At the r²SCAN level, SiO2 [Cmc21] shows an average QTAIM atomic volume of Si of 2.7 Å3 and an average QTAIM atomic volume of O of 18.8 Å3.